First-principles data

Task: estimate the HISS result for the nitrogen vacancy with an added chlorine atom near the interface of Si₃N₄ deposited on the polar faces of Al₀.₂₅Ga₀.₇₅N (1.2 Å into the amorphous Si3N4 from interface 1, the metal face, (0001), of Al0.25Ga0.75N against Si3N4) (remark: one site in one model; not checked against measurements).
Answer: binding energy (positive if bound) relative to a free Cl atom (charge +2 before and after) 4.31 eV, binding energy (positive if bound) relative to a free Cl atom (charge +1 before and after) 1.49 eV, binding energy (positive if bound) relative to a free Cl atom (Fermi level at the VBM of Al0.25Ga0.75N) 2.51 eV and binding energy (positive if bound) relative to a free Cl atom (Fermi level at mid-gap of Al0.25Ga0.75N) 3.10 eV